DFT results

## InYAl2N4 (P-42m)
DFT (PBEsol) results
lowest optical phonon at the zone centre (negative if imaginary): 134.7 cm⁻¹